At the r²SCAN level, intermetallic MgRhIrZn (No. 216) shows an electronic density of states N(E_F) with SO coupling of 0.63 per eV per atom and a cohesion energy calculated with SO coupling of 4.04 eV per atom.
According to r²SCAN, intermetallic Fe2RhPt8 (No. 12) has an electronic density of states N(E_F) with SO coupling of 0.86 per eV per atom and a cohesion energy calculated with SO coupling of 5.24 eV per atom.